{"formula": "Ag at the coincidence-site interface formed by joining Mo(110) to Ru(0001)", "case": "one solute atom per 1.05 nm², with Ru strained 3% and 0.9% to fit a 15:16 surface-cell match at 24.7° rotation", "xc": "RPBE", "remark": "the same calculation in r2SCAN missed its lab check; an idealized interface, with no sites tried inside the Ru", "solute-induced change in the work of separation per solute atom in the Rice-Wang model, solute on the Ru side after fracture (negative = embrittling) [eV]": -1.36}
{"formula": "Sb at the Σ7 [-111] symmetric tilt boundary with a (321) boundary plane in bcc Mo", "case": "1 solute atom per 0.93 nm²", "xc": "r2SCAN", "remark": "only its sign was checked against measurements", "change in Griffith work of interfacial separation per solute atom (Rice-Wang, negative if embrittling), solute kept at the site where cleavage finds it [eV]": -1.47, "change in the Griffith work of interfacial separation due to the solute (solute left at the site where cleavage finds it) [J/m²]": -0.25}
{"formula": "Ge at the Σ17 (410) symmetric tilt grain boundary ([001] tilt axis) in fcc Cu", "case": "1 solute atom per 0.79 nm²", "xc": "r2SCAN", "remark": "only its sign was checked against measurements", "change in Griffith work of interfacial separation per solute atom (Rice-Wang, negative if embrittling), solute kept at the site where cleavage finds it [eV]": -0.50, "change in the Griffith work of interfacial separation due to the solute (solute left at the site where cleavage finds it) [J/m²]": -0.10}
{"formula": "nitrogen at the Σ5 (210)[001] symmetric tilt grain boundary in fcc gold", "case": "1 solute atom per 0.76 nm²", "xc": "PBEsol", "remark": "only its sign in r2SCAN was checked against measurements", "Rice-Wang change in work of separation per solute atom, solute at its most stable site on either fracture surface (negative if embrittling) [eV]": -0.80}
{"formula": "Zn-segregated Cu(001)/TiN(001) coincidence interface", "case": "1 solute per 0.83 nm², 13:9 surface unit cell match, twist angle 33.7°, TiN strain 1.5% and 1.5%", "xc": "PBEsol", "remark": "the same calculation in r2SCAN missed its lab check; an idealized interface, with no sites tried inside the TiN", "solute-induced change in the work of separation per solute atom in the Rice-Wang model, solute on the Cu side after fracture (negative = embrittling) [eV]": -0.32}
{"formula": "C at the coincidence-site interface formed by joining Cu(111) to W(110)", "case": "one solute atom per 1.11 nm², with W strained -0.3% and -2.3% to fit a 10:8 surface-cell match at 5.3° rotation", "xc": "r2SCAN", "remark": "this method missed its lab check; an idealized interface, with no sites tried inside the W; the conductor would break within itself first", "solute-induced change in the work of separation per solute atom in the Rice-Wang model, solute on the W side after fracture (negative = embrittling) [eV]": -1.01, "change in work of separation per area for cleavage that leaves the solute on tungsten [J/m²]": -0.15}
{"formula": "Sn replacing Si at the (112)[1-10] STGB in C11b WSi2", "case": "1 solute atom per 0.82 nm²", "xc": "r2SCAN", "remark": "not checked against measurements", "Rice-Wang change in work of separation per solute atom, solute at its most stable site on either fracture surface (negative if embrittling) [eV]": -1.48, "work of separation with solute minus that without, per area (solute at the most stable site of either fracture surface) [J/m²]": -0.29, "E_seg^FS (substitutional in bulk WSi2 → lowest-energy site on either fracture surface, negative = bound) [eV]": -2.43}
{"formula": "B at the coincidence interface of Cu(111) with Ta-terminated trigonal Ta2N(0001)", "case": "one solute atom per 0.72 nm², matched at 13:9 surface cells, rotated by 13.9°, Ta2N strained by -1.2% and -1.2%", "xc": "RPBE", "remark": "the same calculation in r2SCAN missed its lab check; an idealized interface, with no sites tried inside the Ta2N; the conductor would break within itself first", "solute-induced change in the work of separation per solute atom in the Rice-Wang model, solute on the Cu side after fracture (negative = embrittling) [eV]": 0.92}